DFT results

We ran r2SCAN meta-GGA on AuFeZr4 (P4/mcc) and found that its shortest Zr–Fe bond length is 2.69 Å and its Au–Au nearest-neighbor distance is 2.86 Å.
We ran r2SCAN meta-GGA on Na3Sc2P3O12 (Cc) and found that its mh at 8° to [100] is 3.5 m₀, its hole mass along the b-axis is 4.0 m₀ and its hole effective mass at 8 degrees from the direction perpendicular to the ab plane is 11 m₀.
We ran r2SCAN meta-GGA on YAu4Zn2 (I4/mmm) and found that its σ_abs/V for a small spherical nanoparticle in water at λ = 400–700 nm is 18 μm²/μm³ and its σ_abs/V for a small spherical nanoparticle in water at λ = 700–1350 nm is 5.2 μm²/μm³.
When Al4Sr5 (C2/m) is calculated with r2SCAN meta-GGA, the Bader partial charge averaged over Sr sites is 1.24 e and the Bader partial charge averaged over Al sites is -1.55 e.